At the RPBE//r²SCAN+rVV10 level, 1,2-ethanedithiol adsorbed on pristine Ru(0001) (1.01 nm² of surface per supercell) (remark: not checked against measurements) shows a non-dissociative adsorption energy (negative if bound) of -1.03 eV. According to a collision-limit estimate on r²SCAN-D4//PBE0-D3(BJ), the gas-phase reaction AsMe2(hmds) → AsMe2 + hmds (hmds: bis(trimethylsilyl)amido) (remark: not checked against measurements) has an upper-limit estimate of log10(k∞ / s⁻¹) at T = 200 °C of -8.1, an upper-limit estimate of log10(k∞ / s⁻¹) at T = 300 °C of -3.0 and an upper-limit estimate of log10(k∞ / s⁻¹) at T = 400 °C of 0.5. At the transition-state theory on optB88-vdW//r²SCAN+rVV10 (no better than guessing on published processes) level, the initial uptake of Mo(CO)6 after the inhibitor bis(dimethylamino)dimethylsilane (100 Pa; a full layer wherever it stays) on clean Mo(110) vs. amorphous SiO₂ with 4.1 OH/nm² (precursor gas at 10 Pa) (remark: r2SCAN+rVV10 missed its lab check on sticking probabilities; first steps on ideal surfaces, not a film's selectivity; one patch of a glass that a learned potential made; the slab has a lower form; this approach missed its lab check on selectivity; uptake on Mo(110) is rough; uptake on SiO2 may be too high) shows a log10 of the ratio of the uptake rate on Mo(110) to that on SiO₂ at 150 °C of 6.5, a log10 of the ratio of the uptake rate on Mo(110) to that on SiO₂ at 250 °C of 4.9 and a log10 of the ratio of the uptake rate on Mo(110) to that on SiO₂ at 350 °C of 3.8. At the DD-PBE0 on HSE06 geometries level, the complex formed by a nitrogen vacancy defect and an oxygen-for-nitrogen substitution (Vac_N–O_N) in AlN (charge +1, spin 1/2, about Cs symmetry, nucleus: O with 4 Al at 1.90 to 1.99 Å, part of the defect, 1.99 Å from the atom with the most spin) shows a ¹⁷O Fermi contact term of -106 MHz, a ¹⁷O anisotropic HFCC A_aniso (A∥ = A_iso + 2A_aniso) of -7.80 MHz, a CQ(¹⁷O) of 0.79 MHz and a ∫(ρ↑ − ρ↓) dV over the atom's Voronoi cell of 0.070 electrons. At the harmonic transition-state theory on rev-vdW-DF2 level, NH₂(a) → NH(a) + H(a) on the W(110) facet (remark: this method missed its lab check on barriers) shows a log10 of the forward rate constant in s⁻¹ at 200 °C of 9.0, a log10 of the forward rate constant in s⁻¹ at 300 °C of 9.8, a log10 of the forward rate constant in s⁻¹ at 400 °C of 10.3 and a log10(k_rev/s⁻¹) at 300 °C, per site at unit coverages of 0.0. At the scalar-relativistic Hartree-Fock level, an isolated pair of neutral F and Nb atoms (lowest electronic state found, head-on collision, by centre-of-mass energy) (remark: not checked against measurements) shows a minimum internuclear distance at a collision energy of 1000 eV of 0.4528 angstrom and a minimum internuclear distance at a collision energy of 3000 eV of 0.2959 angstrom. According to r2SCAN, an In atom (neighbours O at 2.07, 2.09, 2.15, 2.26 and 2.27 Å; nearest metal Zn at 3.09 Å; 5.61 Å from the defect) at an O vacancy (charge +1; the missing O was bonded to 2 In and 1 Ga; nearest metals In at 2.0 Å, In at 2.1 Å, Ga at 2.3 Å, Ga at 3.5 Å and In at 3.8 Å) in a-InGaZnO₄ model prepared by cooling at 270 K/ps (remark: not checked against measurements; a learned potential made the glass; this method's Ga and In couplings were 30 to 70% too small in two measured radicals; the isotropic part lacks core polarization; this form is never the stable one in HSE06) has an a_iso(¹¹⁵In) of 58.5 MHz, a ¹¹⁵In hyperfine coupling tensor principal component (smallest in magnitude) of 56.4 MHz, a ¹¹⁵In A-tensor principal value (middle by absolute value) of 57.0 MHz and a strongest principal hyperfine coupling to the indium-115 nucleus of 61.9 MHz. At the HSE06 ΔSCF on r²SCAN+rVV10 geometries level, a surface O atom (bonded to 3 Hf, and to Si of the adsorbate; 1.0 Å below the adsorbate-free surface's top heavy atom) beside intact adsorbed Si2Cl6 on hydroxylated m-HfO₂(1̄11) with terminal and bridging OH coverages of 2.3 and 2.3 nm⁻² (0.76 nm⁻² coverage) (remark: its lab check passed, but had no case like this; partly dissociated, with a bond stretched by over 18%; at best metastable, as a reacted form is lower) shows an O 1s binding energy (referenced to the vacuum level of the adsorbate-free surface, calibrated to one measured line) of 536.06 eV and an O 1s binding energy shift relative to the substrate peak of 0.86 eV. At the rev-vdW-DF2//r²SCAN+rVV10 level, MoCl5 adsorbed on a full inhibitor layer of trimethoxy(propyl)silane (bound by Si(nPr)(OMe)3 + H* → SiC5H13O2* + CH4O; 2.8 per nm²) on amorphous SiO2 with 4.1 OH per nm² (1.45 nm² cell) (remark: not checked against measurements; one patch of a glass that a learned potential made; the slab has a lower form) shows a non-dissociative adsorption energy (negative if bound) of -0.48 eV. According to r²SCAN on r²SCAN+rVV10 geometries, an Al atom (in C4H10Al; bonded to 2 C, and to Ge of the surface) of reacted AlEt3 (split into C4H10Al (on Ge) and C2H5 (on Si)) on Si₀.₅Ge₀.₅(100)-(2×1):H with one H per dimer atom (0.82 nm⁻² coverage) (remark: one random arrangement of the alloy; other products may be lower) has a Bader atomic charge q(Al) in the electronic ground state of 2.14 e, a Q_Bader of Al (final state, incl. core-hole charge) of 1.60 e and an increase in the adsorbate's Bader electron population with the core hole (an overestimate of the charge transfer) of 0.89. According to ωB97M-V//ωB97X-D3(BJ), gaseous GaH2(PMe3) (name: dihydrido(trimethylphosphine)gallium) (remark: not checked against measurements) has an AEA of 0.69 eV. According to r2SCAN, the Σ41 (338)[1-10] symmetric tilt grain boundary in bcc Mo (remark: not checked against measurements) has a work of separation, W_sep of 4.68 J/m^2.